First-principles data

Within ωB97X-D3(BJ), gaseous BHMe2 (name: dimethylborane) is found to have a centre-to-ligand B–H distance of 1.204 Å, a centre-to-ligand B–C distance of 1.566 Å, a C–B–C interatomic angle of 123 ° and a ∠C–B–H of 119 °.

gaseous BHI2⁻ (doublet, anion of: diiodoborane) was studied in ωB97X-D3(BJ), where its B-H internuclear distance equals 1.197 Å, its centre-to-ligand B–I distance equals 2.222 Å, its ∠H–B–I equals 112 ° and its I–B–I interatomic angle equals 113 °.